Calculated properties

We ran HSE06 on a C atom (bonded to 1 H at 1.09 Å and 3 Si at 1.85 to 1.86 Å; bonded to the added H; 3.9 Å into the 4H-SiC from the interface at the Si face (0001) of 4H-SiC) at a Si vacancy with added 2 H (charge -1; spin moment 1 μB; 3.4 Å into the 4H-SiC from the interface at the Si face (0001) of 4H-SiC) in a stack of SiO$_{2}$/4H-SiC structure with polar interfaces (remark: one small model of the interface) and found that its intrinsic-atomic-orbital (IAO) charge of C (ground state) is -1.00 e.